hexagonal Ga3IrSc2 in P63/mmc, #194 by r2SCAN -> principal EFG component Vzz at the Ir site 10.7 ×10²¹ V/m², EFG asymmetry parameter η at the Ir site 0.00
tetragonal Ir6FeMo in P4/mmm, #123 by r2SCAN -> principal EFG component Vzz at the Mo site 0.40 ×10²¹ V/m², EFG asymmetry parameter η at the Mo site 0.16, Mo NQCC (absolute value) 0.215 MHz, highest Mo NQR frequency 0.064 MHz, EFG asymmetry parameter η at the Fe site 0.01
tetragonal Al2PtFe in P4/mmm, #123 by r2SCAN -> principal EFG component Vzz at the Pt site 22.8 ×10²¹ V/m², EFG asymmetry parameter η at the Pt site 0.00
orthorhombic IrRhNi in Imm2, #44 by r2SCAN -> principal EFG component Vzz at the Ir site -6.78 ×10²¹ V/m², EFG asymmetry parameter η at the Ir site 0.16, Ir NQCC (absolute value) 134 MHz, highest Ir NQR frequency 67.1 MHz
monoclinic IrNb2Ti8 in C2/m, #12 by r2SCAN -> principal EFG component Vzz at the Ir site 4.34 ×10²¹ V/m², EFG asymmetry parameter η at the Ir site 0.64
orthorhombic Sn2AuBa in Cmcm, #63 by r2SCAN -> principal EFG component Vzz at the Au site 3.67 ×10²¹ V/m², EFG asymmetry parameter η at the Au site 0.96
Sc5Ag4Au in P4/mmm by r2SCAN -> principal EFG component Vzz at the Au site -6.32 ×10²¹ V/m², EFG asymmetry parameter η at the Au site 0.00, Au NQCC (absolute value) 83.6 MHz, highest Au NQR frequency 41.8 MHz
tetragonal Ir2SmSi2 in I4/mmm, #139 by r2SCAN -> principal EFG component Vzz at the Ir site -3.66 ×10²¹ V/m², EFG asymmetry parameter η at the Ir site 0.00, Ir NQCC (absolute value) 72.2 MHz, highest Ir NQR frequency 36.1 MHz
tetragonal InAuCuPt in I-4m2, #119 by r2SCAN -> principal EFG component Vzz at the Pt site 5.62 ×10²¹ V/m², EFG asymmetry parameter η at the Pt site 0.00
tetragonal In2AuPtLa in P4/nmm, #129 by r2SCAN -> principal EFG component Vzz at the Pt site 0.59 ×10²¹ V/m², EFG asymmetry parameter η at the Pt site 0.00
Ca2HgAsP in Cmc21 by r2SCAN -> principal EFG component Vzz at the Hg site 13.6 ×10²¹ V/m², EFG asymmetry parameter η at the Hg site 0.87, Hg NQCC (absolute value) 127 MHz, highest Hg NQR frequency 71.2 MHz
RhPt2Zn6 in C2/m by r2SCAN -> principal EFG component Vzz at the Pt site 12.6 ×10²¹ V/m², EFG asymmetry parameter η at the Pt site 0.38
monoclinic Ga5Ir2 in C2/c, #15 by r2SCAN -> principal EFG component Vzz at the Ir site -11.6 ×10²¹ V/m², EFG asymmetry parameter η at the Ir site 0.57, Ir NQCC (absolute value) 229 MHz, highest Ir NQR frequency 120 MHz
orthorhombic OsDy3 in Pnma, #62 by r2SCAN -> principal EFG component Vzz at the Os site 14.0 ×10²¹ V/m², EFG asymmetry parameter η at the Os site 0.08, Os NQCC (absolute value) 292 MHz, highest Os NQR frequency 146 MHz
rhombohedral AuPt2Ba in R-3m, #166 by r2SCAN -> principal EFG component Vzz at the Pt site 31.3 ×10²¹ V/m², EFG asymmetry parameter η at the Pt site 0.00
tetragonal Ir4SrSi3 in P4/mmm, #123 by r2SCAN -> principal EFG component Vzz at the Ir site 6.05 ×10²¹ V/m², EFG asymmetry parameter η at the Ir site 0.03
Sr3PtIn3 in C2/m by r2SCAN -> principal EFG component Vzz at the Pt site -15.9 ×10²¹ V/m², EFG asymmetry parameter η at the Pt site 0.11
tetragonal Ga2Y2Ca in P4/mbm, #127 by r2SCAN -> principal EFG component Vzz at the Ga site -3.66 ×10²¹ V/m², EFG asymmetry parameter η at the Ga site 0.44, Ga NQCC (absolute value) 15.2 MHz, highest Ga NQR frequency 7.82 MHz
monoclinic ScAu2FeO6 in C2/c, #15 by r2SCAN+U -> principal EFG component Vzz at the Au site -10.9 ×10²¹ V/m², EFG asymmetry parameter η at the Au site 0.91, Au NQCC (absolute value) 145 MHz, highest Au NQR frequency 81.6 MHz
cubic PtSc3C in Pm-3m, #221 by r2SCAN -> principal EFG component Vzz at the Sc site -12.4 ×10²¹ V/m², EFG asymmetry parameter η at the Sc site 0.00, Sc NQCC (absolute value) 65.8 MHz, highest Sc NQR frequency 14.1 MHz, principal EFG component Vzz at the Pt site -0.39 ×10²¹ V/m², EFG asymmetry parameter η at the Pt site 0.00
rhombohedral ZnIr3Np2 in R-3m, #166 by r2SCAN -> principal EFG component Vzz at the Ir site 26.3 ×10²¹ V/m², EFG asymmetry parameter η at the Ir site 0.93, Ir NQCC (absolute value) 518 MHz, highest Ir NQR frequency 294 MHz
orthorhombic OsSc3O in Cmcm, #63 by r2SCAN -> principal EFG component Vzz at the Os site 14.5 ×10²¹ V/m², EFG asymmetry parameter η at the Os site 0.31, Os NQCC (absolute value) 302 MHz, highest Os NQR frequency 154 MHz
orthorhombic BeHgS2 in Pna21, #33 by r2SCAN -> principal EFG component Vzz at the Hg site 6.84 ×10²¹ V/m², EFG asymmetry parameter η at the Hg site 0.39, Hg NQCC (absolute value) 64.0 MHz, highest Hg NQR frequency 32.8 MHz
tetragonal Pt4Pd3Ru in I4/mmm, #139 by r2SCAN -> principal EFG component Vzz at the Ru site 0.93 ×10²¹ V/m², EFG asymmetry parameter η at the Ru site 0.69, Ru NQCC (absolute value) 10.4 MHz, highest Ru NQR frequency 2.89 MHz, principal EFG component Vzz at the Pt site -2.51 ×10²¹ V/m², EFG asymmetry parameter η at the Pt site 0.85
Rb2HgGeO4 in I-4 by r2SCAN -> principal EFG component Vzz at the Hg site 24.3 ×10²¹ V/m², EFG asymmetry parameter η at the Hg site 0.00, Hg NQCC (absolute value) 227 MHz, highest Hg NQR frequency 114 MHz
tetragonal AuMg2LaGe in I4mm, #107 by r2SCAN -> principal EFG component Vzz at the Au site -16.8 ×10²¹ V/m², EFG asymmetry parameter η at the Au site 0.00, Au NQCC (absolute value) 223 MHz, highest Au NQR frequency 111 MHz
tetragonal ZnAu2Ta in P4/mmm, #123 by r2SCAN -> principal EFG component Vzz at the Au site -2.29 ×10²¹ V/m², EFG asymmetry parameter η at the Au site 0.00
triclinic In3Au2Ag4 in P-1, #2 by r2SCAN -> principal EFG component Vzz at the Au site -4.16 ×10²¹ V/m², EFG asymmetry parameter η at the Au site 0.34, Au NQCC (absolute value) 55.0 MHz, highest Au NQR frequency 28.0 MHz
YAgNpS4 in Imma by r2SCAN+rVV10 -> principal EFG component Vzz at the Ag site -1.04 ×10²¹ V/m², EFG asymmetry parameter η at the Ag site 0.53, principal EFG component Vzz at the Y site 1.53 ×10²¹ V/m², EFG asymmetry parameter η at the Y site 0.71
tetragonal Al2AuAgTe4 in I-42m, #121 by r2SCAN+rVV10 -> principal EFG component Vzz at the Au site -6.34 ×10²¹ V/m², EFG asymmetry parameter η at the Au site 0.00, Au NQCC (absolute value) 83.9 MHz, highest Au NQR frequency 42.0 MHz
tetragonal Y2LaAs2 in P4/mbm, #127 by r2SCAN+rVV10 -> principal EFG component Vzz at the Y site 3.76 ×10²¹ V/m², EFG asymmetry parameter η at the Y site 0.05
tetragonal IrMgBaSi in P4/nmm, #129 by r2SCAN -> principal EFG component Vzz at the Ir site 13.3 ×10²¹ V/m², EFG asymmetry parameter η at the Ir site 0.00, Ir NQCC (absolute value) 262 MHz, highest Ir NQR frequency 131 MHz